r²SCAN predicts that a 2D sheet of NbS2 has a work function Φ of 6.18 eV.

PET-OMat-S (machine-learned potential) gives Hf2Zr2CN3 [Cm] ((4,4) superlattice) a formation energy per atom of -1.64 eV atom⁻¹.